- protonolysis reaction ZrF₄(g) + HBr(g) → ZrBrF₃(g) + HF(g): ωB97X-D3(BJ) R_Zr–F (reacting bond in reactant 1) 1.90 Å, Mayer bond order in reactant 1 of the Zr–F bond involved in the reaction 0.92, Hirshfeld partial charge on the Zr atom of the first reactant 1.06 e, length of the reacting H–Br bond in the second reactant 1.42 Å, Mayer bond index for the H-Br bond that reacts in the second reactant 0.99
- the gas-phase silylation ZrF4 + SiHCl3 → Zr(SiCl3)F3 + HF: ωB97X-D3(BJ) R_Zr–F (reacting bond in reactant 1) 1.90 Å, Mayer bond order in reactant 1 of the Zr–F bond involved in the reaction 0.92, Hirshfeld partial charge on the Zr atom of the first reactant 1.06 e, length of the reacting H–Si bond in the second reactant 1.47 Å, Mayer bond index for the H-Si bond that reacts in the second reactant 0.94